First-principles data

r²SCAN+U run on melilite-type Ba₂CuGe₂O₇ finished: B0 = 83 GPa
r²SCAN+rVV10 run on Sn₂Te₃ in #166 finished: B0 = 34 GPa
r2SCAN run on La₂Mn₃CuGe₄ in #115 finished: B0 = 84 GPa
r2SCAN run on Ta₂BC in #63 finished: B0 = 301 GPa